Task: estimate the r²SCAN result for Ba24CoSn7O40 [I-4, #82].
Answer: bulk modulus B_0 46 GPa

Q: What does r2SCAN+rVV10 give for GeAs4Te8 [F-43m]?
A: The bulk modulus B_0 is 32 GPa.

Q: What does r2SCAN+U+rVV10 give for MgNi2O4 [I41/amd, #141]?
A: The bulk modulus B_0 is 173 GPa.

Q: What does r²SCAN give for V15RuP64 [C2]?
A: The bulk modulus B_0 is 87 GPa.

Q: What does r2SCAN+rVV10 give for La4SiO2 [Cmcm, #63]?
A: The bulk modulus B_0 is 83 GPa.

Task: estimate the r²SCAN result for TiNb2Mo [F-43m, #216].
Answer: bulk modulus B_0 178 GPa

Q: What does r2SCAN+rVV10 give for CaMnSe2 [R-3m, #166]?
A: The bulk modulus B_0 is 63 GPa.

Task: estimate the r²SCAN result for Ta2AuAl3 [P63/mmc, #194].
Answer: bulk modulus B_0 179 GPa

Task: estimate the r2SCAN+rVV10 result for ordered InSb0.5P0.5 [P-4m2, #115].
Answer: bulk modulus B_0 56 GPa

Q: What does r2SCAN+rVV10 give for Na3GdI3Br3 [R3, #146]?
A: The bulk modulus B_0 is 19 GPa.

Q: What does r²SCAN give for LiHfGe [P4/nmm, #129]?
A: The bulk modulus B_0 is 86 GPa.

Task: estimate the r2SCAN+U result for Y3U2O10 [C2/m, #12].
Answer: bulk modulus B_0 194 GPa

Q: What does r²SCAN give for Lu2Te4O11 [C2/c, #15]?
A: The bulk modulus B_0 is 66 GPa.

Q: What does r2SCAN+rVV10 give for La3Sb2Te [Immm, #71]?
A: The bulk modulus B_0 is 59 GPa.

Q: What does r2SCAN+U give for PbMg24Zn4Ni3O32 [I4/mmm, #139]?
A: The bulk modulus B_0 is 168 GPa.

Q: What does r2SCAN+U give for Na2Mn3O7 [P-1]?
A: The bulk modulus B_0 is 92 GPa.